At the CHGNet 0.3.0 (machine-learned potential) level, marcasite-type RuP2 [Pnnm] ((100) plane strained biaxially by +3%, remaining dimensions unchanged) shows a lowest optical phonon at the zone centre (negative if imaginary) of -98.36 cm⁻¹.